r2SCAN gives a neutral La vacancy defect (VLa) in LaCoGe2 [Cmcm, orthorhombic] (La-rich) an unrelaxed E_form of 4.95 eV and a change in net magnetisation of 0.2 μB.

r2SCAN with HSE06 band edges gives substitutional Nb on the Si site (NbSi) in BeSiAsP [Cc, monoclinic] (in the growth that favours it most) a defect formation energy of the +1 charge state for EF at the valence band edge of 2.20 eV, a defect formation energy of the 0 charge state for EF at the valence band edge of 2.65 eV, a defect formation energy of the -1 charge state for EF at the valence band edge of 3.92 eV and a defect formation energy of the -2 charge state for EF at the valence band edge of 6.44 eV.

HSE06 gives the (001) face of SrSc2O4 [Cmcm, orthorhombic] (top layer SrO, then O, from the bulk band edges) a conduction band minimum below the vacuum level of 0.28 eV.

r2SCAN gives the (001) face of Sr2InGa2 [C2/m, monoclinic] (top layer SrGa, then SrGa) a WF of 2.67 eV.

r2SCAN predicts that a random alloy of Cr0.75Ti0.25B2 [P6/mmm] has an E_form of -0.53 eV atom⁻¹.

PBE0 predicts that F on O's site next to P on Si's site in Si2N2O [Cmc21] has an ε(+2/+1) − Ev of 2.44 eV, an ε(+1/0) − Ev of 2.64 eV and an ε(0/-2) − Ev of 5.66 eV.

r2SCAN predicts that the (10-10) face of Sr5Nb4O15 [P-3c1, trigonal] (top layer O, then Sr2NbO2, from the bulk band edges) has a conduction band minimum below the vacuum level of 2.77 eV.

r2SCAN+rVV10 with HSE06 band edges predicts that the H interstitial (H_i) in BaCu2GeSe4 [P3_121, trigonal] (remark: further charges may be stable) has an ε(+1/-1) − Ev of 0.65 eV and an Ec − ε(+1/-1) of 1.02 eV.

r2SCAN predicts that the (100) face of TaW3 [Fm-3m, cubic] (top layer a half layer of W, then TaW) has a γ_surf of 4.02 J m-2.

In experiments on ZnO (P63mc), the defect level below the conduction band is 0.17 eV (for Cu, acceptor, approximate) and the defect level below the conduction band is 0.2 eV (for Cu, acceptor, 0/- level, Cu on Zn site, approximate). HSE06 predicts that substitutional Cu on the Zn site (CuZn) in ZnO (remark: at or just beyond a band edge in HSE06) has an ε(0/-1) − Ev of 2.79 eV and an Ec − ε(0/-1) of -0.26 eV.

r2SCAN+rVV10 with HSE06 band edges gives a Mg vacancy defect (VMg) in NiAs-type MgTe [P6_3/mmc, hexagonal] (in the growth that favours it most) a defect formation energy of the +2 charge state for EF at the valence band edge of 1.38 eV, a defect formation energy of the +1 charge state for EF at the valence band edge of 2.01 eV, a defect formation energy of the 0 charge state for EF at the valence band edge of 2.08 eV and a defect formation energy of the -2 charge state for EF at the valence band edge of 2.23 eV.

r2SCAN predicts that the (102) face of AgTaF6 [P4_2/mcm, tetragonal] (top layer F, then F and F, from the bulk band edges) has an ionization potential (IP) of 7.85 eV.